Computed values

V8AlGe2 (No. 12), (001) facet, 16.8 Å thin film
functional: HSE
remark: doubtful: a missing or small moment may come from starting with too little spin, or none
work function φ: 3.69 eV